| crystal | system | functional | remark | result |
|---|---|---|---|---|
| Be-alloyed rock-salt MgO containing 2 Be in place of Mg per 16 formula units | one quasi-random cell, (001) film at -2% biaxial strain, space group P1, pseudocubic axes a ≤ b, single domain at 0 K and fixed strain | r2SCAN+rVV10 with PBEsol's Born charges and ε∞ | this method missed its lab check; r2SCAN+rVV10 misses the rise in permittivity seen in real (Be,Mg)O films | average total (electronic + ionic) dielectric constant 9.78; zero-frequency dielectric constant for E ⊥ film plane 11.2; zero-frequency relative permittivity along a 8.52; total (electronic + ionic) dielectric constant along b 9.60; total (ionic + electronic) dielectric constant in the c direction 11.2 |
| layer-doped Pca21 ZrO<sub>2</sub> (Y cation fraction 12.5%, adjacent cation planes parallel to the ab plane filled in succession, charge compensated by vacancies on 3.12% of the O sublattice) | Zr<sub>28</sub>Y<sub>4</sub>O<sub>62</sub> cell at its equilibrium lattice parameters | r2SCAN | the polar phase is strongly distorted; linear only in small fields | tr(ε^S)/3 (static, relative) 30.9; long-axis (a) static dielectric constant, strain-clamped 22.7; clamped static relative permittivity along b 30.2; low-frequency dielectric constant along [001], the polar axis, at constant strain 39.8 |
| polar orthorhombic (Pca21) ZrO2 with Ti on 6.25% of the cation sites | (001) film at +3% biaxial strain, one quasi-random Zr30Ti2O64 cell | r2SCAN+rVV10 | not checked against measurements | tr(ε^S)/3 (static, relative) 31.9; low-frequency dielectric constant along the growth direction at constant strain 34.4; average high-frequency dielectric constant ε<sub>∞</sub> 5.10; long-axis (a) static dielectric constant, strain-clamped 22.1; clamped static relative permittivity along b 39.0; low-frequency dielectric constant along [001], the polar axis, at constant strain 34.4 |
| Sc-doped tetragonal (P42/nmc) ZrO<sub>2</sub> with Sc on 6.25% of cation sites and compensating vacancies on 1.56% of O sites | epitaxially strained to the (001) plane of the polar phase at -2% biaxial strain, in its own lowest-energy orientation, single Zr<sub>30</sub>Sc<sub>2</sub>O<sub>63</sub> SQS | r2SCAN+rVV10 | this method missed its lab check | tr(ε^S)/3 (static, relative) 36.2; ε<sub>⊥</sub> at constant strain (4-fold axis in-plane) 47.5; smallest principal component of the clamped static dielectric tensor 19.4; intermediate principal static dielectric constant at constant strain 41.2; highest principal component of the static clamped-strain permittivity 48.1 |
| perovskite-phase SrTiO<sub>3</sub> | (110) film clamped to the lattice of CaRuO3, space group Imma, pseudocubic axes a ≤ b, single domain at 0 K and fixed strain | LDA | the same calculation in r2SCAN+rVV10 missed its lab check; functionals disagree over twofold along one direction; functionals disagree on whether it's polar; omits the quantum motion that keeps real SrTiO3 non-polar | average total (electronic + ionic) dielectric constant 318; zero-frequency dielectric constant for E ⊥ film plane 434; zero-frequency relative permittivity along a 423; total (electronic + ionic) dielectric constant along b 435; total (ionic + electronic) dielectric constant in the c direction 96.2 |
| tetragonal (P42/nmc) phase of Hf<sub>0.5</sub>Zr<sub>0.5</sub>O<sub>2</sub> with cation-site Nb on 6.25% of cation sites and anion-site N on 3.12% of anion sites | zero pressure, one Hf<sub>15</sub>Zr<sub>15</sub>Nb<sub>2</sub>O<sub>62</sub>N<sub>2</sub> SQS | r2SCAN+rVV10 | this method missed its lab check; functionals disagree widely | tr(ε^S)/3 (static, relative) 59.2; smallest principal component of the clamped static dielectric tensor 18.3; intermediate principal static dielectric constant at constant strain 70.0; highest principal component of the static clamped-strain permittivity 89.4 |
| perovskite SrHfO3 with 1 Ga for Hf and 1 F for O in 8 formula units | lowest arrangement found, stress-free, space group P1, pseudocubic axes a ≤ b ≤ c, single domain at 0 K and fixed strain | r2SCAN+rVV10 with PBEsol's Born charges and ε∞ | this method missed its lab check | average total (electronic + ionic) dielectric constant 26.0; zero-frequency relative permittivity along a 25.4; total (electronic + ionic) dielectric constant along b 25.0; total (ionic + electronic) dielectric constant in the c direction 27.6 |
| vacancy-compensated Gd-doped Pca2₁ Hf<sub>0.5</sub>Zr<sub>0.5</sub>O<sub>2</sub>, Gd on 12.5% of cation sites and vacancies on 3.12% of O sites | (111) growth plane, -2% biaxial strain, disorder represented by a single quasi-random Hf<sub>14</sub>Zr<sub>14</sub>Gd<sub>4</sub>O<sub>62</sub> supercell | LDA | not checked against measurements | tr(ε^S)/3 (static, relative) 23.1; low-frequency dielectric constant along the growth direction at constant strain 24.0; average high-frequency dielectric constant ε<sub>∞</sub> 5.19; long-axis (a) static dielectric constant, strain-clamped 20.1; clamped static relative permittivity along b 23.6; low-frequency dielectric constant along [001], the polar axis, at constant strain 25.6 |
| rutile cell of 16 TiO<sub>2</sub> formula units with 2 Ti replaced with Al and 1 O atom removed | single-domain epitaxial (001) film at 0 K, biaxial strain of -2%, fixed cell, most stable of the arrangements tested, Cm phase, ideal rutile frame with a ≤ b | PBEsol | the same calculation in r2SCAN+rVV10 missed its lab check; the rutile cell can't hold a distortion that may lower it; a very soft mode makes the permittivity uncertain normal to the film; functionals disagree over twofold along one direction; functionals disagree on whether it's polar; the cell is polar, so this may be a frozen ferroelectric's response; undoped rutile TiO2 comes out much too soft | average total (electronic + ionic) dielectric constant 730; zero-frequency dielectric constant for E ⊥ film plane 2010; zero-frequency relative permittivity along a 86.4; total (electronic + ionic) dielectric constant along b 86.4; total (ionic + electronic) dielectric constant in the c direction 2010 |
| vacancy-compensated Co-doped Hf<sub>0.5</sub>Zr<sub>0.5</sub>O<sub>2</sub> (monoclinic, P21/c) with 6.25% Co on cation sites and 3.12% vacancies on O sites | zero pressure, one Hf<sub>15</sub>Zr<sub>15</sub>Co<sub>2</sub>O<sub>62</sub> SQS | PBEsol | - | tr(ε^S)/3 (static, relative) 19.0; smallest principal component of the clamped static dielectric tensor 16.0; intermediate principal static dielectric constant at constant strain 19.9; highest principal component of the static clamped-strain permittivity 21.0 |
| 8-formula-unit perovskite SrHfO<sub>3</sub> cell containing 2 Ta in place of Hf and 1 vacant Sr site | stress-free P1 cell, most stable ordering found, pseudocubic frame with a ≤ b ≤ c, single-domain state at 0 K, strain held fixed | LDA | the same calculation in r2SCAN+rVV10 missed its lab check; the cell is polar, so this may be a frozen ferroelectric's response | average total (electronic + ionic) dielectric constant 33.8; zero-frequency relative permittivity along a 34.2; total (electronic + ionic) dielectric constant along b 35.0; total (ionic + electronic) dielectric constant in the c direction 32.2 |
| vacancy-compensated Ba-doped Pca2₁ Hf<sub>0.5</sub>Zr<sub>0.5</sub>O<sub>2</sub>, Ba on 6.25% of cation sites and vacancies on 3.12% of O sites | (111) growth plane, +2% biaxial strain, disorder represented by a single quasi-random Hf<sub>15</sub>Zr<sub>15</sub>Ba<sub>2</sub>O<sub>62</sub> supercell | r2SCAN+rVV10 | not checked against measurements; the polar phase is strongly distorted | tr(ε^S)/3 (static, relative) 29.3; low-frequency dielectric constant along the growth direction at constant strain 27.0; average high-frequency dielectric constant ε<sub>∞</sub> 4.82; long-axis (a) static dielectric constant, strain-clamped 23.2; clamped static relative permittivity along b 27.7; low-frequency dielectric constant along [001], the polar axis, at constant strain 36.9 |